Simulation summary

[r²SCAN+rVV10] galena (PbS), substitutional indium on the lead site: QTAIM charge of the In atom with the defect in the +1 charge state = 1.43 e, QTAIM charge of the In atom with the defect in the -1 charge state = 0.67 e
[harmonic transition-state theory on RPBE//rev-vdW-DF2] reaction Ru(CH2CHCH2)2(cod)* → Ru(CH2CHCH2)(CH2CHCH)(cod)* + H* on Ru(0001) precovered with 7.5 NH per nm², 1.59 nm² cell, cod: 1,5-cyclooctadiene (remark: the layer has a lower arrangement that the search missed; any barrier to entering the layer is left out; may be too fast, as any rise to the separated fragments isn't counted): log10 of the reactive uptake coefficient at 300 °C, excluding site blocking by the layer = -17.8
[HSE06 hybrid DFT] wurtzite AlN (P6₃mc), substitutional manganese on the aluminum site, net spin 2 μB at charge +2 and 3 μB at charge +1 (remark: such values missed their lab check): Franck–Condon shift dFC in charge state +2, from the geometry of charge state +1 = 0.78 eV, Huang–Rhys factor on the q = +2 potential energy surface, starting from the q = +1 structure = 10, effective phonon energy at charge +2, +2/+1 configuration coordinate = 67 meV, Franck–Condon shift dFC in charge state +1, from the geometry of charge state +2 = 0.89 eV, Huang–Rhys factor on the q = +1 potential energy surface, starting from the q = +2 structure = 12, effective phonon energy at charge +1, +2/+1 configuration coordinate = 67 meV
[binary-encounter-Bethe (BEB) theory on G0W0 levels//ωB97X-D3(BJ)] gaseous MoCp(OH), name: (cyclopentadienyl)(hydroxo)molybdenum (remark: not checked against measurements): total electron-impact ionization cross section at 50 eV = 20.7 Å², total electron-impact ionization cross section at 70 eV = 21.5 Å², total electron-impact ionization cross section at 100 eV = 20.8 Å², total electron-impact ionization cross section at 200 eV = 16.4 Å², total electron-impact ionization cross section at 500 eV = 9.60 Å², total electron-impact ionization cross section at 1000 eV = 5.81 Å²
[r²SCAN+rVV10] layered hexagonal (held flat) Al0.75Sc0.25N with As on 8.33% of the anion sites, stress-free, one quasi-random Al36Sc12N44As4 cell: average Bader charge per Al atom = 2.49 e, average Bader charge per Sc atom = 1.85 e, average Bader charge per N atom = -2.36 e, average Bader charge per As atom = -2.02 e
[rev-vdW-DF2] bare Al(111), ordered monolayer of the carboxylic acid C8H8O2 (R-COOH → RCOO* + ½ H2, R = benzyl), 4.84 molecules per nm², 2 per cell (remark: this kind of calculation missed its lab check): ML thickness (top atom of uncoated substrate to top atom of film, leaving out H) = 7.5 Å
[r²SCAN on r²SCAN+rVV10 geometries] OH-terminated amorphous SiO₂ (4.1 OH nm⁻²), C atom (in a molecule with no bond to the surface; bonded to 3 H and C; one of 2 alike) of intact adsorbed HNEt2, coverage 0.69 per nm² (remark: one small patch, and a learned potential made the glass; the surface is metastable, as it has a lower form; at best metastable, as a reacted form is lower): Bader atomic charge q(C) in the electronic ground state = 0.04 e, net Bader charge of the core-ionized carbon atom, core-hole charge included = -1.11 e, gain in QTAIM electron population of the adsorbate due to the core hole (exaggerates the charge transfer) = 0.07, spread of the C 1s initial-state shifts across like atoms (highest minus lowest) = 0.18 eV
[PBE0-D3(BJ)//ωB97X-D3(BJ)] the reactant complex of the gas-phase reaction MoO2Br2 + Si(NH2)3 → MoOBr2 + Si(O)(NH2)3, doublet; second reactant: a molecular model of a K centre, which is a threefold Si with an unpaired electron; surface modeled: silicon nitride (remark: not checked against measurements): relative enthalpy ΔH at 298 K (isolated reactants taken as zero) = -110.3 kJ/mol